{"compound": "magnesium hexafluorosilicate (MgSiF6)", "space_group": "P-31c", "method": "r2SCAN meta-GGA", "Vzz(F) [×10²¹ V/m²]": 13.9, "asymmetry parameter of the electric field gradient at F": 0.15}